| compound | space group | functional | result |
|---|---|---|---|
| tetragonal strontium iron palladium phosphide SrFePdP | No. 129 | r²SCAN + SOC | magnetic anisotropy energy density 0.13 MJ/m³; magneto-crystalline anisotropy energy E$_{MCA}$ 0.063 meV per magnetic atom |
| monoclinic NiPd$_{8}$Ga$_{2}$ intermetallic | No. 12 | r²SCAN + SOC | magnetic anisotropy energy density 0.20 MJ/m³; magneto-crystalline anisotropy energy E$_{MCA}$ 0.20 meV per magnetic atom |
| tetragonal molybdenum chromium silicide Mo$_{2}$CrSi | No. 131 | r²SCAN + SOC | magnetic anisotropy energy density -0.13 MJ/m³; magneto-crystalline anisotropy energy E$_{MCA}$ -0.044 meV per magnetic atom |
| hexagonal MnPtAl intermetallic | No. 194 | r²SCAN + SOC | magnetic anisotropy energy density 1.03 MJ/m³; magneto-crystalline anisotropy energy E$_{MCA}$ 0.29 meV per magnetic atom; magnetic anisotropy field H$_{K}$ 2.5 T; magnetic hardness parameter 1.10; theoretical limit of the magnetic energy product (BH)_max 214 kJ/m³ |
| Sc4CoAu3 | P4/mmm | r²SCAN + SOC | magnetic anisotropy energy density -0.34 MJ/m³; magneto-crystalline anisotropy energy E$_{MCA}$ -0.31 meV per magnetic atom |
| Ni3Pt4Sb | I4/mmm | r²SCAN + SOC | magnetic anisotropy energy density -6.48 MJ/m³; magneto-crystalline anisotropy energy E$_{MCA}$ -1.5 meV per magnetic atom |
| tetragonal MnPt$_{5}$Ga intermetallic | No. 123 | r²SCAN + SOC | magnetic anisotropy energy density -5.76 MJ/m³; magneto-crystalline anisotropy energy E$_{MCA}$ -4.0 meV per magnetic atom |
| tetragonal manganese iron zinc nitride Mn$_{6}$FeZnN$_{2}$ | No. 123 | r²SCAN + SOC | magnetic anisotropy energy density 0.22 MJ/m³; magneto-crystalline anisotropy energy E$_{MCA}$ 0.024 meV per magnetic atom |
| cubic strontium hafnium technetium oxide Sr$_{2}$HfTcO$_{6}$ | No. 225 | r²SCAN + SOC | magnetic anisotropy energy density 0.14 MJ/m³; magneto-crystalline anisotropy energy E$_{MCA}$ 0.12 meV per magnetic atom |
| tetragonal Pd$_{4}$Cu intermetallic | No. 139 | r²SCAN + SOC | magnetic anisotropy energy density -0.18 MJ/m³; magneto-crystalline anisotropy energy E$_{MCA}$ -0.020 meV per magnetic atom |
| K2MnV2O7 | P-421m | r²SCAN + SOC | magnetic anisotropy energy density 0.0062 MJ/m³; magneto-crystalline anisotropy energy E$_{MCA}$ 0.0080 meV per magnetic atom |
| Mn$_{2}$GaC MAX phase | No. 194 | r²SCAN + SOC | magnetic anisotropy energy density -0.51 MJ/m³; magneto-crystalline anisotropy energy E$_{MCA}$ -0.072 meV per magnetic atom |